| Crystal | Space group | Case | Functional | Remark | Result |
|---|---|---|---|---|---|
| TaZr2TiN4 | Cmmm | - | MACE-MPA-0 (machine-learned potential) | without LO-TO splitting | highest zone-center phonon 539 cm-1 |
| orthorhombic Zn3BeSe2Te2 | Pmm2 | - | r²SCAN | - | volume 24.1 Å³/atom |
| rhombohedral Al5W | R32 | +2.4% uniaxial strain along [1-100] | HSE06 | - | lowest optical phonon at the zone centre (negative if imaginary) 149.4 cm⁻¹ |
| scheelite-type HfSiO4 | I41/a | +1.2% biaxial strain in the (110) plane | HSE12s | - | calculated smallest direct gap 7.049 eV |